Computed values

Within PBEsol on HSE06 geometries, a nearest-neighbor Be_C–Mg_C pair in cubic diamond (carbon) (charge -1, spin 1/2, about Cs symmetry, nucleus: C with 4 C at 1.53 to 1.55 Å, 2.38 Å from the atom with the most spin, mean of 2 alike) is found to have a ¹³C isotropic hyperfine parameter a_iso of 21.8 MHz, an anisotropic ¹³C HFC A_aniso (A∥ = A_iso + 2A_aniso) of 4.00 MHz and a Voronoi spin population of the atom of 0.030 electrons. A Rh_i center in 4H-silicon carbide (P63mc) (4H polytype, charge 0, spin 1/2, about C1 symmetry, nucleus: C with 4 Si at 1.86 to 1.89 Å, 2.74 Å from the atom with the most spin) was studied in HSE06, where its ¹³C isotropic hyperfine parameter a_iso equals 16.5 MHz, its anisotropic ¹³C HFC A_aniso (A∥ = A_iso + 2A_aniso) equals 2.57 MHz, its Voronoi spin population of the atom equals 0.023 electrons, its atomic s spin population ρ_s (PAW sphere) equals 0.003 electrons and its site-projected net spin of p character (PAW sphere) equals 0.012 electrons.